DFT results

| crystal | space group | system | functional | remark | result |
|---|---|---|---|---|---|
| HfWO5 | I4mm | on the lattice of TiWO5 | DFT-PBEsol | - | average distance from each atom to its closest neighbor 1.809 Å; average nearest-neighbor distance at the 5-coordinate Hf site 1.927 Å |
| tungsten disulphide | - | isolated sheet, strained -2% along both in-plane axes | DFT-PBEsol | - | average distance from each atom to its closest neighbor 2.388 Å; distance between the outermost atomic planes 3.184 Å; distance from tungsten to the closest atom in its first coordination shell 2.388 Å; largest W–ligand distance in the first coordination shell 2.388 Å |
| Hf2SSe2Te | - | sheet, +0.8% biaxial strain in its plane | DFT-PBEsol | - | average distance from each atom to its closest neighbor 2.624 Å; distance between the outermost atomic planes 3.433 Å; distance from hafnium to the closest atom in its first coordination shell 2.524 Å; largest Hf–ligand distance in the first coordination shell 2.884 Å |
| PdPtGe2 | Pmn21 | on the lattice of PdNiGe2 | DFT-PBEsol | - | average distance from each atom to its closest neighbor 2.440 Å; average nearest-neighbor distance at the 10-coordinate Pt site 2.643 Å |
| GaHgP₂Zn | P2/m, monoclinic | with the lattice vectors of HgZnGaAs₂ | DFT-PBE | - | average distance from each atom to its closest neighbor 2.633 Å; average nearest-neighbor distance at the 5-coordinate P site 2.638 Å |
| Co₃Ni₂Si₁₀ | C2/m, monoclinic | under uniaxial strain of +2% in the [001] direction, other dimensions fixed | DFT-PBEsol | - | average distance from each atom to its closest neighbor 2.304 Å; distance from silicon to the closest atom in its first coordination shell 2.288 Å; largest Si–ligand distance in the first coordination shell 2.690 Å |
| ordered InSb₀.₁P₀.₃As₀.₆ | P1, triclinic | strained +1.5% in shear between [001] and [100] | DFT-PBEsol | - | average distance from each atom to its closest neighbor 2.596 Å; distance from indium to the closest atom in its first coordination shell 2.551 Å; largest In–ligand distance in the first coordination shell 2.778 Å |
| SrPbTi2O6 | Pmm2 | -2.25% biaxial strain in the (010) plane, other dimensions held | DFT-PBEsol | - | average distance from each atom to its closest neighbor 2.031 Å; distance from strontium to the closest atom in its first coordination shell 2.643 Å; largest Sr–ligand distance in the first coordination shell 2.825 Å |
| TaNb2C3 | Cm | on the lattice of TaNb2N3 | DFT-r2SCAN | - | average distance from each atom to its closest neighbor 2.225 Å; average nearest-neighbor distance at the 6-coordinate C site 2.230 Å |
| Mg2ZnO3 | C2/m | -3% biaxial strain in the (010) plane, other dimensions held | DFT-PBE | - | average distance from each atom to its closest neighbor 2.066 Å; distance from zinc to the closest atom in its first coordination shell 2.104 Å; largest Zn–ligand distance in the first coordination shell 2.141 Å |
| CaPd2As2 | I4/mmm | -4.5% biaxial strain in the (001) plane, other dimensions held | DFT-r2SCAN | - | average distance from each atom to its closest neighbor 2.562 Å; distance from calcium to the closest atom in its first coordination shell 3.138 Å; largest Ca–ligand distance in the first coordination shell 3.281 Å |
| FeNi | P2/m, monoclinic | strained +1.5% in shear between [100] and [010] | DFT-PBE | - | average distance from each atom to its closest neighbor 2.492 Å; distance from nickel to the closest atom in its first coordination shell 2.485 Å; largest Ni–ligand distance in the first coordination shell 2.571 Å |
| AuAg3In2 | P-6m2 | +3.6% biaxial strain in the (0001) plane, other dimensions held | DFT-PBEsol | - | average distance from each atom to its closest neighbor 2.829 Å; distance from silver to the closest atom in its first coordination shell 2.827 Å; largest Ag–ligand distance in the first coordination shell 3.176 Å |
| CuNi₂Sn | Fm-3m, cubic | under uniaxial strain of +2.4% in the [111] direction, other dimensions fixed | DFT-PBE | - | average distance from each atom to its closest neighbor 2.599 Å; distance from copper to the closest atom in its first coordination shell 2.596 Å; largest Cu–ligand distance in the first coordination shell 2.674 Å |
| tantalum trialuminide | Cmmm, orthorhombic | with the lattice vectors of TaW₃ | DFT-PBEsol | - | average distance from each atom to its closest neighbor 2.735 Å; average nearest-neighbor distance at the 8-coordinate Al site 2.761 Å |
| W2N | I41/amd | on the lattice of Ti2N | DFT (LDA) | - | average distance from each atom to its closest neighbor 2.041 Å; average nearest-neighbor distance at the 3-coordinate W site 2.111 Å |
| ordered In₁.₅Ga₀.₅O₃ | R3, rhombohedral | strained +3.38% in shear between [0001] and [11-20] | DFT-PBE | - | average distance from each atom to its closest neighbor 2.071 Å; distance from oxygen to the closest atom in its first coordination shell 1.981 Å; largest O–ligand distance in the first coordination shell 2.359 Å |
| Si | - | sheet | DFT-PBE | - | average distance from each atom to its closest neighbor 2.256 Å; distance between the outermost atomic planes 0.000 Å; a-axis length 3.907 Å; average nearest-neighbor distance at the 3-coordinate Si site 2.256 Å |
| ordered Sr₀.₅Ca₁.₅ZnN₂ | Amm2, orthorhombic | +1.5% biaxial (001) strain at constant perpendicular cell length | DFT-r2SCAN | - | average distance from each atom to its closest neighbor 2.069 Å; distance from strontium to the closest atom in its first coordination shell 2.517 Å; largest Sr–ligand distance in the first coordination shell 2.633 Å |
| ordered Ge₁.₅Si₁.₅N₄ | Pm, monoclinic | +1.5% biaxial (100) strain at constant perpendicular cell length | DFT-PBE | - | average distance from each atom to its closest neighbor 1.787 Å; distance from germanium to the closest atom in its first coordination shell 1.842 Å; largest Ge–ligand distance in the first coordination shell 1.889 Å |
| barium peroxide | I4/mmm, tetragonal | with the lattice vectors of SrO₂ | DFT-PBE | - | average distance from each atom to its closest neighbor 1.869 Å; average nearest-neighbor distance at the 10-coordinate Ba site 2.638 Å |
| AsB₂N | P-3m1, trigonal | with the lattice vectors of B₂NP | rev-vdW-DF2 | - | average distance from each atom to its closest neighbor 1.914 Å; average nearest-neighbor distance at the 6-coordinate As site 2.220 Å |
| CoF₆K₂Pd | P4/mmm, tetragonal | with the lattice vectors of K₂CoNiF₆ | DFT-PBEsol | - | average distance from each atom to its closest neighbor 2.096 Å |
| FeB-type titanium monosilicide | Pnma, orthorhombic | +2.4% biaxial (100) strain at constant perpendicular cell length | DFT-PBE | - | average distance from each atom to its closest neighbor 2.539 Å; distance from silicon to the closest atom in its first coordination shell 2.457 Å; largest Si–ligand distance in the first coordination shell 2.799 Å |
| MoNiSi₄Ti₂ | Pm, monoclinic | strained +6.75% in shear between [010] and [001] | DFT-PBEsol | - | average distance from each atom to its closest neighbor 2.330 Å; distance from titanium to the closest atom in its first coordination shell 2.427 Å; largest Ti–ligand distance in the first coordination shell 2.831 Å |
| alpha-cadmium sulphate | - | +3% biaxial (001) strain at constant perpendicular cell length | DFT-PBE | - | average distance from each atom to its closest neighbor 1.637 Å; distance from oxygen to the closest atom in its first coordination shell 1.486 Å; largest O–ligand distance in the first coordination shell 1.518 Å |
| ordered MnS₀.₅Te₀.₂₅Se₀.₂₅ | P-6m2, hexagonal | - | DFT-PBEsol | not the ground state; doubtful | average distance from each atom to its closest neighbor 2.530 Å; a-axis length 3.655 Å; c 11.80 Å; mean first-shell distance at the Mn site 2.613 Å |
| Bi2In2Se3TeS2 | - | sheet | DFT-PBE | - | average distance from each atom to its closest neighbor 2.705 Å; distance between the outermost atomic planes 7.221 Å; a-axis length 4.056 Å; cell parameter along the b axis 7.248 Å; average nearest-neighbor distance at the 6-coordinate In site 2.970 Å |
| BiSbSnTe₄ | - | isolated sheet, strained +2% along both in-plane axes | DFT-PBEsol | - | average distance from each atom to its closest neighbor 3.051 Å; distance between the outermost atomic planes 10.89 Å; distance from antimony to the closest atom in its first coordination shell 2.961 Å; largest Sb–ligand distance in the first coordination shell 3.223 Å |
| AlIn3As4 | P-43m | +4.5% shear strain between [110] and [001] | DFT-PBE | - | average distance from each atom to its closest neighbor 2.558 Å; distance from aluminum to the closest atom in its first coordination shell 2.489 Å; largest Al–ligand distance in the first coordination shell 2.535 Å |
| molybdenum diphosphide | C2/m, monoclinic | strained +1.12% in shear between [010] and [001] | DFT-PBE | - | average distance from each atom to its closest neighbor 2.401 Å; distance from molybdenum to the closest atom in its first coordination shell 2.478 Å; largest Mo–ligand distance in the first coordination shell 3.167 Å |
| Au₂In₃Pd | R3m, rhombohedral | +1.5% biaxial (0001) strain at constant perpendicular cell length | DFT-PBE | - | average distance from each atom to its closest neighbor 2.782 Å; distance from indium to the closest atom in its first coordination shell 2.737 Å; largest In–ligand distance in the first coordination shell 3.534 Å |